With DFT-HSE06, we obtain for Ba2IrCu (space group R3m) (-0.75% biaxial strain in the (0001) plane) a computed band gap of 0.00 eV.
With LDA+SOC, we obtain for SnPbGe7Si (space group Cm) (remark: doubtful: it includes the strain energy of another functional's geometry) a ΔHf of 0.10 eV/atom.
Calculations on SrO2 (space group C2/c) with DFT-PBEsol yield an arithmetic mean of the Voigt and Reuss shear moduli of 34.10 GPa, an E_VRH of 88.79 GPa, a Poisson's ratio (Voigt–Reuss–Hill average) of 0.302, a polycrystalline longitudinal sound velocity of 5.176 km s⁻¹, a shear sound speed (polycrystalline) of 2.758 km s⁻¹ and a Debye temperature ΘD from the average sound velocity of 373.9 K.
Calculations on In2GaP2As (space group C2) with DFT-HSE06 yield a largest normal-mode wavenumber at the simulation cell's Brillouin-zone center of 347.9 cm-1 and an alloy formation enthalpy from the C222 parent compounds Ga3P2As and In3P2As of 13.07 meV/atom.
With HSEsol, we obtain for V2MoAu (space group P4/mmm) a lowest ω_opt(Γ) (< 0 if imaginary) of 123.4 cm-1.
With DFT-HSE06, we obtain for Sc3InYN5 (space group Imm2) (remark: without LO-TO splitting) an ω_max(Γ) of 641 cm-1.
With SevenNet-l3i5 (machine-learned potential), we obtain for CaLiScIn (space group F-43m) a ΔHf of -0.24 eV/atom.
With r2SCAN+D3(BJ)-ATM, we obtain for FrRbK2OCl2 (space group I4mm) (remark: without LO-TO splitting) an ω_max(Γ) of 287 cm-1.